Computed values

LDA on r2SCAN+rVV10 geometries predicts that a shorted metal-ferroelectric-metal structure of Pca2_1 ZrO2(001) with Ti-terminated TiN(111) as top and bottom electrodes (8 cation planes thick, rock-salt TiN strained to fit the film, abrupt single-domain model, polarization counted from cubic fluorite, with 1/2 O removed and 1/2 F added for each outermost cation at its top interface, polarized away from the top interface) (remark: not checked against measurements; includes any change in the interface's reconstruction) has an energy change from the stoichiometric interface (relative to O2 and F2 at 0 K, uncorrected) of 0.98 eV per O replaced.